DFT results

Crystal & Space group & System & Theory & Typical nearest-neighbor distance d(Si–Si) [angstrom] & Typical nearest-neighbor distance from Si to Co [angstrom] & Typical nearest-neighbor distance d(Co–Co) [angstrom] \\
\hline
Co₂Si & Pnma & randomly placed Co vacancies, defect concentration 5% on the Co sublattice, 3.1 per 100 sites overall, FM starting configuration & DFT-PBEsol & 3.00 & 2.25 & 2.45 \\